| Compound | Space group | Case | Functional | Remark | Energy of formation [eV] |
|---|---|---|---|---|---|
| BaPd2PSb | I4/mmm | neutral Ba vacancy, 30-atom cell, from the pure elements | BLYP | doubtful: it includes the strain energy of another functional's geometry | 3.49 |
| iron boride (Fe₇B₃) | P6₃mc, No. 186 | neutral Fe vacancy (site 1 of 3), 40-atom cell, Fe-rich growth conditions | HSE | doubtful: it includes the strain energy of another functional's geometry | 2.75 |
| In₄Al₃P₄As₃ | P1, No. 1 | neutral P-on-In antisite defect (site 4 of 4), 28 atoms per supercell, pure elements as reference | GGA-PBEsol | - | 2.12 |
| Pb5SnSSe5 | P1 | neutral S-on-Se antisite (site 3 of 5), 36-atom cell, from the pure elements | LDA | doubtful: it includes the strain energy of another functional's geometry | -0.10 |